Calculated properties

1. GaSiO3 in P-31m, (10-11) surface, t_film = 10.1 Å: HSEsol E_vac − E_CBM 3.2 eV